Q: What does DFT-r2SCAN give for Zn2Sr2Ge (C2/m)?
A: The Vzz at the Ge nucleus is 3.16 ×10²¹ V/m², the EFG asymmetry (Ge) is 0.29, the unsigned quadrupole coupling constant (QCC) of Ge is 15.0 MHz and the highest Ge NQR frequency is 2.48 MHz.

Q: What does DFT-r2SCAN give for orthorhombic U?
A: The worst-axis ρ0λ is 6.00 ×10⁻¹⁶ Ω m².

Task: estimate the DFT-r2SCAN result for Al3FeHf2 (P63/mmc).
Answer: Vzz at the Hf nucleus -1.21 ×10²¹ V/m², EFG asymmetry (Hf) 0.82, unsigned quadrupole coupling constant (QCC) of Hf 98.6 MHz, highest Hf NQR frequency 19.6 MHz, Vzz at the Fe nucleus 1.73 ×10²¹ V/m² and EFG asymmetry (Fe) 0.67

Task: estimate the r2SCAN+rVV10 shifted to the HSE06 gap result for C7H8Br3N (P21/c).
Answer: static index of refraction (electronic only) 1.87, high-frequency dielectric constant 3.50, index of refraction at 589 nm 1.94, long-wavelength birefringence 0.176, birefringence value (Δn) at λ = 589 nm 0.216 and Abbe value 14

Task: estimate the r2SCAN+rVV10 result for CoPm6Cl10 (P-1).
Answer: E_form -2.19 eV per atom

Q: What does r2SCAN+rVV10 give for Pt2NiSe6 (C2/m)?
A: The plasma frequency is 0.72 eV, the RMS Fermi velocity is 1.99 ×10⁵ m/s, the bulk resistivity × electron mean free path is 202 ×10⁻¹⁶ Ω m², the smallest intraband plasma frequency is 0.65 eV, the largest principal plasma frequency is 0.81 eV and the ρλ along the most favorable axis is 151 ×10⁻¹⁶ Ω m².

Q: What does DFT-r2SCAN give for Mo2V13 (P-1)?
A: The elastic tensor component C44 is 65.1 GPa, the elastic tensor component C55 is 58.4 GPa, the elastic tensor component C66 is 50.9 GPa, the elastic tensor component C14 is -12.0 GPa, the elastic tensor component C15 is 20.5 GPa and the elastic tensor component C16 is 0.6 GPa.

Task: estimate the r2SCAN+rVV10 result for CdHg2S3 (Cc).
Answer: valence-band hole effective mass at an angle of 12° to the reciprocal axis c* 0.73 m₀, hole band mass in a direction inclined at 12° to [100] 0.78 m₀ and hole effective mass along the b axis 0.81 m₀